* W2MoS5Se (Cm, no. 8): r²SCAN+D3(BJ) atomic volume 18.4 A^3/atom
* D019 MoIr3: HSE12s calculated energy gap 0.00 eV
* D03 Fe3Ga (Fm-3m), at 6 GPa: WC magnetic moment per atom 1.50 Bohr magnetons per atom
* Mn2AlPb (I4mm, no. 107), at the lattice parameters of Mn2AlGe: HSE06 hybrid DFT (remark: without LO-TO splitting) highest optical phonon frequency at Γ 507 1/cm
* In2Al3As2Sb3 (R3m, no. 160), -4.5% equibiaxial strain in (0001), other strain components zero: HSE06 hybrid DFT calculated E_g (direct) 1.274 eV, strain-induced change in total energy 57.05 meV atom⁻¹, mean in-plane stress (negative in compression) -7.697 GPa
* V4MoAl (P4/mmm), at 2 GPa: PBEsol+SOC D(E) averaged from about 0.2 eV below to about 0.2 eV above E_F 0.811 states/eV per atom
* RbAsH (P-1): r2SCAN meta-GGA max. Γ phonon freq. (computed cell) 2030 1/cm
* SrPdAs (P63/mmc, no. 194): DFT (PBEsol) resistivity ρ at 300 K 40.1 μΩ-cm
* ScIr3Al2 (P4/mmm, no. 123): RPA@r²SCAN ΔE_f -1.00 eV/atom
* Mg3Zn4S7 (R3m, no. 160): AM05 average electron effective mass 0.20 m_0
* Pb2CdO2Cl2 (C2/m, no. 12): DFT-LDA atomic volume 20.3 A^3/atom
* Y3Sc2AlN6 (P4/mmm, no. 123): HSE06 hybrid DFT calculated E_g (direct) 1.027 eV